Calculated properties

formula, space group, system, method, compression modulus [GPa]
Zr6Pd7Al16, #225, -, PBEsol, 139
luzonite-type In0.25Ga0.75As, -, -, r2SCAN, 68
TaFePt2, #139, -, r2SCAN, 251
Ag16Cu8AuP7Se32, #1, -, r2SCAN, 44
TlCaF3, #160, -, r2SCAN, 49
Mg2NiO3, #12, -, r2SCAN+U+rVV10, 185
Tl2CdTe2, P21/c, -, r2SCAN, 17
Ho5BTe4, #12, -, r2SCAN, 64
ZrTiAl, #194, -, r2SCAN, 105
Sc3Bi2Te, #12, -, r2SCAN+rVV10, 67
Ag2ZnIn2S5, C2221, -, r2SCAN+rVV10, 66
Na2GaBO4, #82, non-spin-polarized, r2SCAN, 108
MgAs4, #92, -, r2SCAN+rVV10, 52
Cr3Al, #123, -, r2SCAN, 119
BaZnO2, #152, -, r2SCAN, 93
YFeW2O8, #2, -, r2SCAN+U, 152